Calculated properties

At the DFT (r2SCAN) level, orthorhombic NbMoPS₂ in Pnma shows a mean atomic volume of 17.9 Å³/atom.
At the DFT (r2SCAN) level, the (241) facet of monoclinic Rb₄Li₄Cu₂Ga₂Se₅S₃ in C2 (remark: may be polar) shows a surface energy per unit area of 0.35 J/m2.
According to hybrid DFT (HSE06), CdI2-type silicon disulfide has a calculated direct band gap of 2.86 eV.
At the DFT (r2SCAN) level, orthorhombic Rh₂Au₂Hg₂Cd₃ in Cmmm shows a ρ_calc of 13.41 g/cc, a cohesive energy of the solid of 2.52 eV/atom and a density of states at the Fermi level of 0.356 per eV per atom.
According to DFT (r2SCAN), Sc3Rh2Au2 in I4/mmm has a net magnetic moment μ of 0.00 μ_B/atom.
At the the study of a defect (r²SCAN, against HSE06's band edges) level, interstitial H in ZnS2 in Pa-3 shows a defect formation energy at mid-gap under the most favorable growth conditions of 1.17 eV.
At the DFT (r2SCAN) level, the (101̄0) facet of hexagonal TaMoC₂ in P6₃/mmc shows a surface energy per unit area of 2.39 J/m2.
At the DFT (r2SCAN) level, hexagonal Zr₄SiB₂N₂ in P6̄m2 shows a ρ_calc of 6.31 g/cc, an E_hull (compound itself excluded from the hull) of 142 meV per atom, a cohesive energy of the solid of 6.79 eV/atom and a density of states at the Fermi level of 0.35 per eV per atom.
At the DFT (r2SCAN) level, Y2Ge3 in Immm shows a mean energy for a set of vacant lattice sites of 1.40 eV.
According to r²SCAN+rVV10, K2AlICl4 in Pbcm has a compression modulus of 11 GPa.
At the r²SCANh level, monoclinic Rb₂HfTe₃ in P2₁/c shows a calculated energy band gap of 0.97 eV.
According to DFT (r2SCAN), orthorhombic YMnB₂ in Pnma has a compression modulus of 118 GPa.